compound & method & remark & AF thermal conductivity at 300 K [W/mK] & Dth at 300 K [mm²/s] \\
\hline
a-Si0.46N0.34C0.2 (density 2.993 g/cm³) & r²SCAN+rVV10 & a learned potential made the glass; this method failed its lab check; its conductivities tend to be low & 1.50 & 0.706 \\
amorphous Bi55Pb45 oxide & r²SCAN+rVV10 & a learned potential made the glass; the cells have voids; this method failed its lab check; its conductivities tend to be low & 0.359 & 0.203 \\
a-AlOxNy (N/(N+O) = 0.4) & r²SCAN+rVV10 & a learned potential made the glass; this method failed its lab check; its conductivities tend to be low & 1.57 & 0.656 \\
a-Si0.76Al0.24OxNy (N/(N+O) = 0.57) & r²SCAN+rVV10 & a learned potential made the glass; this method failed its lab check; its conductivities tend to be low & 1.24 & 0.599 \\
a-Si–C–H (22 at.% Si, 46 at.% C and 32 at.% H, density 2.333 g/cm³) & r²SCAN+rVV10 & a learned potential made the glass; this method failed its lab check; its conductivities tend to be low & 0.906 & 0.459 \\
a-Y0.39Hf0.31Al0.3O1.655 & r²SCAN+rVV10 & a learned potential made the glass; this method failed its lab check; its conductivities tend to be low & 0.865 & 0.355 \\
a-Si0.64Al0.25P0.11O1.93 & r²SCAN+rVV10 & a learned potential made the glass; this method failed its lab check; its conductivities tend to be low & 0.908 & 0.528 \\
a-Ge19S38Te43 & r²SCAN+rVV10 & a learned potential made the glass; the alloy has partly unmixed; this method failed its lab check; its conductivities tend to be low & 0.146 & 0.119 \\
amorphous Sb26Ge5Te69 & r²SCAN+rVV10 & a learned potential made the glass; this method failed its lab check; its conductivities tend to be low & 0.162 & 0.140 \\
amorphous Sn52Ge28W20 oxide & r²SCAN+rVV10 & a learned potential made the glass; this method failed its lab check; its conductivities tend to be low & 0.600 & 0.272 \\
a-As13Se48Te39 & r²SCAN+rVV10 & a learned potential made the glass; this method failed its lab check; its conductivities tend to be low & 0.143 & 0.115 \\
a-La0.71Zr0.29O1.645 & r²SCAN+rVV10 & a learned potential made the glass; this method failed its lab check; its conductivities tend to be low & 0.757 & 0.347 \\
a-Ag20Ge19S50Si11 & r²SCAN+rVV10 & a learned potential made the glass; this method failed its lab check; its conductivities tend to be low & 0.230 & 0.136 \\
a-Ta0.57Zr0.43O2.285 & r²SCAN+rVV10 & a learned potential made the glass; this method failed its lab check; its conductivities tend to be low & 0.834 & 0.350 \\
amorphous La62Hf38 oxide & r²SCAN+rVV10 & a learned potential made the glass; this method failed its lab check; its conductivities tend to be low & 0.740 & 0.334 \\
a-Si0.39N0.36C0.25 (density 3.017 g/cm³) & r²SCAN+rVV10 & a learned potential made the glass; this method failed its lab check; its conductivities tend to be low & 1.46 & 0.681 \\
a-Si0.77Mg0.23OxNy (N/(N+O) = 0.68) & r²SCAN+rVV10 & a learned potential made the glass; this method failed its lab check; its conductivities tend to be low & 1.24 & 0.578 \\
a-Al0.42Y0.32Hf0.26OxNy (N/(N+O) = 0.35) & r²SCAN+rVV10 & a learned potential made the glass; this method failed its lab check; its conductivities tend to be low & 0.781 & 0.339 \\
amorphous Al56Zr39Ta5 oxide & r²SCAN+rVV10 & a learned potential made the glass; this method failed its lab check; its conductivities tend to be low & 1.10 & 0.440 \\
a-Si0.63Ba0.37O1.63 & r²SCAN+rVV10 & a learned potential made the glass; this method failed its lab check; its conductivities tend to be low & 0.516 & 0.289 \\
amorphous Ga24Sb18Se33Te25 & r²SCAN+rVV10 & a learned potential made the glass; this method failed its lab check; its conductivities tend to be low & 0.159 & 0.124 \\
a-Nb0.57La0.43O2.07 & r²SCAN+rVV10 & a learned potential made the glass; this method failed its lab check; its conductivities tend to be low & 0.682 & 0.317 \\
a-As28Ge34Te38 & r²SCAN+rVV10 & a learned potential made the glass; this method failed its lab check; its conductivities tend to be low & 0.156 & 0.117 \\
a-Si0.53Al0.47OxNy (N/(N+O) = 0.22) & r²SCAN+rVV10 & a learned potential made the glass; this method failed its lab check; its conductivities tend to be low & 1.18 & 0.557 \\